Relaxed structures from a DFT study of Cu on Ga's site at the As core of the Frank partial of vacancy type in GaAs (F-43m)

They can include metastable forms and reference structures, such as a clean host or a free molecule. Learned potentials proposed many of the starting structures, and made any amorphous part.

The defect in the dipole's cell (As308CuGa307, charge -2), relaxed in r2SCAN:
616
Lattice="21.3215 -21.2769 -1.8854 20.0624 21.2769 1.9412 0 0 16.0337" pbc="T T T"
Ga 26.321 -11.06 0.027
As 26.308 -8.594 0.036
Ga 28.551 -7.611 0.015
As 33.071 -7.426 0.045
Ga 7.858 -6.647 0.043
As 28.513 -5.2 0.028
Ga 24.014 -4.549 0.043
As 7.9 -4.187 0.032
Ga 30.555 -3.874 0.04
Ga 10.265 -3.625 -0.043
Ga 3.347 -2.966 0.03
As 24.1 -2.112 0.04
Ga 29.538 -1.694 0.037
Ga 26.361 -1.224 0.024
As 3.487 -0.485 0.041
As 19.107 -18.339 0.092
Ga 21.499 -17.582 0.093
As 21.599 -15.119 0.073
Ga 23.969 -14.352 0.058
Ga 16.953 -14.1 0.078
As 23.991 -11.884 0.051
As 17.009 -11.635 0.07
Ga 19.358 -10.95 0.065
Ga 12.431 -10.404 0.078
As 19.386 -8.499 0.062
As 12.447 -7.952 0.088
Ga 21.712 -7.759 0.053
Ga 14.815 -7.391 0.058
Ga 35.273 -6.245 0.058
As 21.712 -5.312 0.053
As 14.845 -4.961 0.059
Ga 17.189 -4.325 0.064
As 35.278 -3.719 0.055
Ga 37.636 -2.842 0.058
As 17.238 -1.907 0.084
Ga 19.552 -1.169 0.066
Ga 12.626 -0.629 0.091
As 37.708 -0.346 0.05
As 12.598 1.703 0.881
Ga 9.577 7.562 1.746
As 7.437 6.141 1.924
As 14.077 7.679 1.903
As 9.557 10.039 1.883
Ga 11.689 11.358 1.92
Ga 27.515 -14.328 2.008
As 27.503 -11.812 2.038
Ga 29.708 -10.619 2.013
As 29.772 -8.148 2.04
Ga 25.167 -7.777 2.042
Ga 31.893 -6.764 2.05
As 25.156 -5.322 2.045
Ga 27.412 -4.383 2.032
As 31.887 -4.251 2.049
As 4.488 -3.856 2.034
Ga 6.873 -3.196 2.047
As 27.723 -1.95 2.034
Ga 22.991 -1.251 2.048
As 7.132 -0.709 2.046
As 34.065 -0.293 2.043
Ga 4.8 0.306 2.025
Ga 31.872 0.999 2.031
As 22.982 1.177 2.043
Ga 25.289 1.953 2.032
As 4.979 2.802 2.011
Ga 7.425 3.54 1.978
As 32.154 3.482 2.022
Ga 34.54 4.036 2.025
As 25.291 4.36 2.022
As 18.498 4.533 2.028
Ga 27.637 4.926 2.02
Ga 20.792 5.302 2.02
As 34.655 6.522 2.013
As 27.722 7.358 2.005
As 20.838 7.741 1.994
Ga 30.101 7.863 2.008
Ga 23.15 8.474 1.998
Ga 16.311 8.582 1.972
As 30.125 10.318 1.999
As 23.182 10.917 1.983
As 16.308 11.033 1.951
Ga 25.52 11.596 1.989
Ga 18.606 11.865 1.968
As 25.556 14.04 1.978
As 18.634 14.325 1.956
Ga 20.971 15.101 1.967
As 21.038 17.561 1.959
As 22.679 -18.41 2.104
Ga 17.94 -17.487 2.095
As 25.147 -15.159 2.064
As 18.072 -15.009 2.082
Ga 20.439 -14.28 2.078
As 20.493 -11.815 2.069
As 13.551 -11.336 2.071
Ga 22.836 -11.054 2.056
Ga 15.906 -10.717 2.074
As 22.853 -8.593 2.055
As 15.927 -8.267 2.073
As 8.957 -7.574 2.054
Ga 18.276 -7.622 2.067
Ga 11.306 -6.964 2.062
As 18.295 -5.185 2.069
As 11.318 -4.485 2.062
Ga 20.61 -4.455 2.059
Ga 13.726 -4.112 2.062
Ga 34.052 -2.921 2.052
As 20.684 -2.017 2.059
As 13.695 -1.718 2.063
Ga 16.069 -1.062 2.068
Ga 38.95 0.458 2.053
As 16.236 1.33 2.071
Ga 18.504 2.104 2.052
Ga 13.835 5.272 2.109
As 11.412 4.755 2.358
As 12.725 1.533 3.39
As 10.858 6.872 3.685
Ga 12.893 8.274 3.898
As 12.894 10.718 3.928
As 15.147 14.257 3.947
As 19.964 20.876 3.948
Ga 26.305 -11.061 4.044
As 26.297 -8.594 4.05
As 12.45 -7.938 4.043
Ga 28.525 -7.581 4.035
As 33.076 -7.456 4.048
As 28.499 -5.18 4.045
Ga 30.551 -3.87 4.05
Ga 3.346 -2.965 4.029
Ga 29.534 -1.691 4.022
Ga 26.361 -1.229 4.047
As 3.487 -0.484 4.003
Ga 1.156 0.395 3.998
As 30.532 0.505 4.04
Ga 35.358 0.524 4.039
As 26.392 1.152 4.046
Ga 21.848 2.019 4.045
Ga 15.03 2.144 4.007
As 8.579 2.61 4.042
As 35.617 3.055 4.033
Ga 3.758 3.639 3.987
As 28.729 4.119 4.044
As 15.12 4.538 4.043
As 21.897 4.453 4.03
Ga 31.118 4.482 4.039
Ga 24.204 5.191 4.04
Ga 17.388 5.351 4.035
As 31.212 6.938 4.018
Ga 33.577 7.482 4.02
As 24.267 7.62 4.002
As 17.434 7.785 3.989
Ga 26.606 8.272 3.988
Ga 19.725 8.583 4.001
As 26.64 10.705 3.987
As 19.745 11.032 3.978
Ga 29.014 11.246 4
Ga 15.126 11.775 3.952
Ga 22.067 11.79 3.985
As 22.112 14.245 3.974
Ga 24.463 14.955 3.984
Ga 17.462 15.132 3.958
As 17.499 17.602 3.95
Ga 19.867 18.399 3.958
As 19.107 -18.34 4.103
Ga 21.498 -17.585 4.107
As 21.597 -15.121 4.086
Ga 23.965 -14.354 4.072
Ga 16.953 -14.105 4.084
As 23.981 -11.885 4.065
As 17.01 -11.64 4.076
Ga 19.36 -10.952 4.074
Ga 12.438 -10.391 4.059
As 19.388 -8.5 4.07
Ga 21.714 -7.761 4.062
Ga 14.815 -7.369 4.082
Ga 7.858 -6.646 4.062
Ga 35.273 -6.258 4.06
As 21.714 -5.313 4.062
As 14.837 -4.934 4.088
Ga 24.017 -4.552 4.052
Ga 17.186 -4.318 4.071
As 7.9 -4.181 4.068
As 35.277 -3.727 4.052
Ga 37.634 -2.846 4.065
As 24.099 -2.115 4.055
As 17.236 -1.898 4.055
Ga 19.55 -1.162 4.051
Ga 12.699 -0.767 4.113
As 37.705 -0.348 4.054
Ga 8.239 0.123 4.138
As 19.549 1.268 4.082
Ga 10.266 -3.641 4.17
Ga 11.06 3.238 4.208
As 10.346 -1.224 4.803
Ga 28.607 1.828 4.801
Ga 9.585 7.331 5.774
As 9.602 9.888 5.844
As 7.37 6.134 5.905
As 13.991 7.528 5.94
Ga 11.686 11.316 5.926
As 27.508 -11.818 6.045
Ga 29.734 -10.67 5.973
As 29.781 -8.185 6.016
Ga 31.894 -6.777 6.045
As 4.467 -3.855 6.041
As 27.737 -1.944 6.05
Ga 4.664 0.334 6.027
Ga 31.931 0.878 6.041
As 22.934 1.168 6.048
Ga 25.213 1.914 6.039
As 4.952 2.813 5.997
As 32.151 3.418 6.031
Ga 7.388 3.583 6.003
Ga 34.525 4.027 6.036
As 25.328 4.343 6.028
Ga 27.66 5.061 6.025
Ga 20.789 5.291 6.037
As 34.654 6.514 6.027
As 27.709 7.457 6.012
As 20.854 7.733 6
Ga 30.105 7.883 6.016
Ga 16.241 8.513 5.984
Ga 23.163 8.478 6.005
As 30.134 10.334 6.007
As 23.186 10.919 5.991
As 16.279 10.981 5.964
Ga 25.529 11.58 5.998
Ga 18.584 11.841 5.977
As 25.56 14.031 5.991
As 18.623 14.306 5.965
Ga 20.963 15.093 5.974
As 21.035 17.555 5.964
As 22.692 -18.408 6.115
Ga 17.937 -17.485 6.104
As 25.155 -15.157 6.081
As 18.071 -15.006 6.092
Ga 20.439 -14.279 6.09
Ga 27.524 -14.332 6.057
As 20.492 -11.814 6.08
As 13.541 -11.314 6.077
Ga 22.834 -11.052 6.073
Ga 15.904 -10.728 6.079
As 22.852 -8.591 6.068
As 15.928 -8.284 6.075
Ga 25.166 -7.776 6.058
As 8.975 -7.582 6.062
Ga 18.273 -7.624 6.074
Ga 11.359 -7.091 6.075
As 25.155 -5.32 6.058
As 18.289 -5.187 6.074
As 11.409 -4.665 6.078
Ga 20.604 -4.459 6.065
Ga 27.409 -4.375 6.052
As 31.888 -4.257 6.051
Ga 13.742 -4.005 6.091
Ga 6.835 -3.167 6.062
Ga 34.068 -2.943 6.057
As 20.652 -2.023 6.065
As 13.85 -1.563 6.121
Ga 22.964 -1.26 6.055
Ga 16.197 -1.02 6.077
As 6.923 -0.643 6.078
As 34.124 -0.327 6.05
Ga 38.956 0.456 6.061
As 16.047 1.381 6.114
Ga 18.377 2.117 6.072
As 18.488 4.542 6.058
Ga 13.891 5.071 6.067
As 12.115 3.412 6.383
As 10.379 -1.187 7.332
Ga 28.606 1.83 7.274
As 10.707 6.872 7.845
Ga 12.832 8.203 7.94
As 12.873 10.671 7.938
Ga 28.551 -7.615 8.037
As 28.513 -5.203 8.044
As 7.915 -4.176 8.045
Ga 10.277 -3.612 7.979
Ga 3.35 -2.959 8.046
Ga 26.356 -1.223 8.042
Ga 8.327 0.217 7.957
Ga 1.159 0.397 8.034
As 30.529 0.505 8.039
As 26.391 1.157 8.035
As 19.558 1.264 8.049
As 8.589 2.813 8.038
As 35.617 3.052 8.04
Ga 3.778 3.642 8.006
As 28.728 4.125 8.013
As 21.904 4.452 8.042
Ga 31.119 4.483 8.019
Ga 24.209 5.19 8.017
As 31.212 6.94 8.018
Ga 33.573 7.497 8.024
As 24.268 7.619 8.014
As 17.445 7.783 7.985
Ga 26.607 8.27 8.034
Ga 19.735 8.583 7.993
As 26.639 10.702 8.013
As 19.747 11.032 7.982
Ga 29.011 11.243 8.011
Ga 15.106 11.757 7.96
Ga 22.069 11.79 7.991
As 15.14 14.248 7.954
As 22.109 14.245 7.981
Ga 24.458 14.955 7.987
Ga 17.458 15.128 7.966
As 17.499 17.602 7.957
Ga 19.872 18.402 7.966
As 19.986 20.879 7.958
As 19.107 -18.338 8.109
Ga 21.5 -17.58 8.113
As 21.602 -15.117 8.095
Ga 23.973 -14.35 8.092
Ga 16.954 -14.099 8.095
As 23.991 -11.883 8.075
As 17.01 -11.634 8.087
Ga 26.322 -11.063 8.065
Ga 19.359 -10.949 8.083
Ga 12.432 -10.402 8.094
As 26.307 -8.597 8.058
As 19.386 -8.497 8.079
As 12.448 -7.949 8.104
Ga 21.711 -7.758 8.072
Ga 14.816 -7.386 8.073
As 33.071 -7.446 8.054
Ga 7.865 -6.642 8.058
Ga 35.271 -6.257 8.071
As 21.709 -5.31 8.07
As 14.845 -4.955 8.072
Ga 24.012 -4.549 8.06
Ga 17.189 -4.318 8.081
Ga 30.553 -3.872 8.054
As 35.277 -3.727 8.069
Ga 37.634 -2.847 8.073
As 24.095 -2.112 8.057
As 17.234 -1.898 8.102
Ga 29.535 -1.693 8.051
Ga 19.549 -1.167 8.083
Ga 12.705 -0.587 8.092
As 3.492 -0.476 8.056
As 37.705 -0.349 8.066
Ga 35.357 0.522 8.062
Ga 21.854 2.017 8.054
As 15.112 4.529 8.111
Ga 17.381 5.352 8.079
Ga 14.952 2.127 8.22
Ga 10.758 4.364 8.157
As 12.607 1.732 8.876
Ga 9.51 7.555 9.836
As 14.087 7.658 9.947
As 9.544 10.024 9.911
Ga 11.69 11.334 9.938
Ga 27.412 -4.383 10.047
As 4.502 -3.842 10.047
Ga 6.89 -3.171 10.046
As 27.722 -1.949 10.048
As 7.167 -0.666 10.031
Ga 4.811 0.311 10.035
Ga 31.872 0.999 10.047
As 4.972 2.809 10.027
As 32.154 3.481 10.039
Ga 7.394 3.579 10.046
Ga 34.54 4.036 10.041
As 25.29 4.361 10.041
Ga 27.636 4.926 10.037
Ga 20.803 5.303 10.049
As 7.387 6.163 9.966
As 34.656 6.522 10.03
As 27.723 7.358 10.023
As 20.845 7.743 10.009
Ga 30.102 7.862 10.025
Ga 23.156 8.478 10.013
Ga 16.327 8.582 9.982
As 30.127 10.317 10.016
As 23.187 10.921 9.999
As 16.304 11.029 9.97
Ga 25.526 11.602 10.005
Ga 18.606 11.865 9.983
As 25.563 14.048 9.994
As 18.634 14.323 9.973
Ga 20.973 15.103 9.983
As 21.041 17.563 9.975
As 22.685 -18.408 10.12
Ga 17.94 -17.487 10.112
As 25.159 -15.161 10.098
As 18.072 -15.008 10.099
Ga 20.439 -14.28 10.098
Ga 27.53 -14.329 10.098
As 20.493 -11.815 10.087
As 27.514 -11.814 10.074
As 13.551 -11.335 10.087
Ga 22.836 -11.054 10.08
Ga 15.905 -10.714 10.09
Ga 29.73 -10.633 10.075
As 22.853 -8.592 10.074
As 15.926 -8.264 10.089
As 29.778 -8.158 10.055
Ga 25.167 -7.777 10.063
As 8.96 -7.575 10.068
Ga 18.274 -7.619 10.084
Ga 11.308 -6.962 10.078
Ga 31.894 -6.768 10.06
As 25.156 -5.321 10.061
As 18.292 -5.181 10.086
As 11.322 -4.481 10.082
Ga 20.608 -4.452 10.077
As 31.888 -4.254 10.057
Ga 13.731 -4.108 10.079
Ga 34.053 -2.923 10.065
As 20.679 -2.015 10.079
As 13.696 -1.716 10.086
Ga 22.986 -1.249 10.066
Ga 16.069 -1.061 10.098
As 34.064 -0.294 10.058
Ga 38.948 0.459 10.067
As 22.98 1.179 10.061
As 16.248 1.331 10.108
Ga 25.287 1.954 10.05
Ga 18.513 2.101 10.076
As 18.513 4.531 10.074
Ga 13.968 5.257 10.13
As 11.569 4.701 10.532
As 12.755 1.489 11.415
As 10.868 6.857 11.712
Ga 12.91 8.275 11.948
As 12.892 10.72 11.949
Ga 3.348 -2.965 12.042
Ga 29.537 -1.693 12.036
As 3.486 -0.484 12.009
Ga 1.157 0.398 12.008
Ga 15.032 2.141 12.043
As 35.617 3.055 12.05
Ga 3.768 3.636 12.025
As 31.212 6.938 12.035
Ga 33.577 7.483 12.037
As 24.267 7.62 12.02
As 17.436 7.788 12.006
Ga 26.606 8.273 12.005
Ga 19.728 8.583 12.012
As 26.641 10.705 12.003
As 19.748 11.035 11.993
Ga 29.016 11.245 12.015
Ga 15.125 11.776 11.973
Ga 22.071 11.794 11.999
As 15.148 14.258 11.962
As 22.118 14.251 11.989
Ga 24.471 14.964 11.999
Ga 17.463 15.133 11.974
As 17.499 17.603 11.966
Ga 19.867 18.401 11.974
As 19.962 20.877 11.963
As 19.109 -18.339 12.12
Ga 21.502 -17.586 12.126
As 21.599 -15.122 12.105
Ga 23.968 -14.357 12.1
Ga 16.951 -14.105 12.1
As 23.984 -11.887 12.085
As 17.009 -11.639 12.092
Ga 26.31 -11.061 12.073
Ga 19.358 -10.951 12.091
Ga 12.438 -10.392 12.075
As 26.301 -8.593 12.068
As 19.387 -8.5 12.086
As 12.449 -7.94 12.058
Ga 21.713 -7.759 12.079
Ga 28.53 -7.582 12.051
Ga 14.814 -7.368 12.1
As 33.078 -7.439 12.059
Ga 7.856 -6.649 12.071
Ga 35.275 -6.248 12.075
As 21.714 -5.312 12.078
As 28.501 -5.18 12.058
As 14.835 -4.933 12.108
Ga 24.017 -4.55 12.068
Ga 17.184 -4.319 12.092
As 7.897 -4.185 12.07
Ga 30.554 -3.872 12.061
As 35.279 -3.72 12.067
Ga 37.636 -2.841 12.08
As 24.099 -2.114 12.07
As 17.231 -1.899 12.085
Ga 19.546 -1.162 12.074
Ga 26.363 -1.229 12.063
As 37.707 -0.345 12.07
As 30.532 0.504 12.057
Ga 35.358 0.524 12.054
As 26.392 1.152 12.063
As 19.55 1.268 12.108
Ga 21.849 2.019 12.067
As 8.581 2.581 12.054
As 28.73 4.119 12.06
As 15.101 4.535 12.134
As 21.899 4.453 12.059
Ga 31.119 4.481 12.055
Ga 24.206 5.191 12.062
Ga 17.375 5.351 12.074
Ga 10.262 -3.646 12.191
Ga 12.693 -0.791 12.156
Ga 8.228 0.105 12.16
Ga 11.082 3.06 12.327
As 10.335 -1.236 12.834
Ga 28.608 1.828 12.817
Ga 9.706 7.221 13.913
As 9.647 9.856 13.877
Ga 11.676 11.336 13.947
Ga 29.757 -10.665 13.975
As 29.784 -8.178 14.031
Ga 4.649 0.323 14.039
As 4.973 2.796 14.017
As 32.151 3.417 14.048
As 25.333 4.342 14.047
Ga 27.663 5.061 14.043
As 7.432 6.085 13.955
As 34.653 6.514 14.044
As 27.708 7.457 14.03
As 14.026 7.587 13.984
As 20.847 7.734 14.018
Ga 30.105 7.883 14.032
Ga 16.255 8.547 13.999
Ga 23.158 8.477 14.021
As 30.133 10.334 14.024
As 23.183 10.917 14.007
As 16.294 11.009 13.983
Ga 25.527 11.578 14.013
Ga 18.594 11.854 13.992
As 25.558 14.029 14.006
As 18.63 14.317 13.982
Ga 20.968 15.098 13.989
As 21.039 17.559 13.978
As 22.698 -18.409 14.132
Ga 17.938 -17.486 14.12
As 25.171 -15.165 14.096
As 18.068 -15.007 14.108
Ga 27.554 -14.35 14.072
Ga 20.435 -14.279 14.104
As 20.49 -11.814 14.095
As 27.527 -11.826 14.058
As 13.54 -11.315 14.094
Ga 22.832 -11.051 14.087
Ga 15.903 -10.729 14.096
As 22.852 -8.59 14.083
As 15.927 -8.285 14.092
Ga 25.166 -7.772 14.072
As 8.97 -7.582 14.078
Ga 18.272 -7.627 14.091
Ga 11.355 -7.098 14.091
Ga 31.894 -6.772 14.061
As 25.157 -5.317 14.073
As 18.29 -5.191 14.092
As 11.404 -4.676 14.096
Ga 20.605 -4.46 14.083
Ga 27.413 -4.376 14.066
As 31.889 -4.252 14.067
Ga 13.737 -4.014 14.116
As 4.451 -3.873 14.056
Ga 6.816 -3.205 14.066
Ga 34.068 -2.941 14.074
As 20.655 -2.025 14.083
As 27.742 -1.945 14.064
Ga 22.967 -1.261 14.072
Ga 16.182 -1.025 14.107
As 6.88 -0.704 14.063
As 34.125 -0.325 14.067
Ga 38.959 0.457 14.077
Ga 31.932 0.878 14.057
As 22.938 1.167 14.067
As 16.041 1.377 14.147
Ga 25.216 1.913 14.057
Ga 18.372 2.118 14.096
Ga 7.44 3.523 14.07
Ga 34.525 4.027 14.052
As 18.474 4.544 14.092
Ga 13.754 5.131 14.096
Ga 20.778 5.292 14.061
As 13.834 -1.572 14.166
As 11.486 4.301 14.309
Ga 28.609 1.83 15.29
As 10.313 -1.206 15.36
As 10.948 6.84 15.928
Ga 12.818 8.359 15.943
Ga 8.19 0.158 15.979
Ga 3.79 3.631 16.02
As 28.73 4.125 16.03
Ga 31.12 4.483 16.036
Ga 24.21 5.189 16.032
As 31.211 6.94 16.035
Ga 33.573 7.497 16.041
As 24.264 7.619 16.031
As 17.433 7.785 16.004
Ga 19.723 8.576 16.013
As 26.635 10.7 16.029
As 12.914 10.786 15.955
As 19.742 11.027 15.999
Ga 29.007 11.243 16.027
Ga 15.137 11.817 15.978
Ga 22.062 11.783 16.008
As 22.101 14.237 15.998
As 15.157 14.291 15.972
Ga 24.448 14.942 16.004
Ga 17.472 15.151 15.982
As 17.508 17.618 15.974
Ga 19.879 18.41 15.982
As 19.992 20.885 15.972
Ga 1.16 0.397 16.052
As 30.531 0.505 16.056
Ga 35.359 0.523 16.079
As 26.394 1.156 16.052
As 19.558 1.261 16.066
Ga 21.854 2.016 16.071
As 8.594 2.609 16.064
As 35.617 3.052 16.056
As 21.905 4.45 16.056
As 15.013 4.558 16.117
Ga 17.308 5.351 16.087
Ga 26.603 8.269 16.05
Ga 14.941 2.166 16.234
Cu 10.898 3.194 16.29
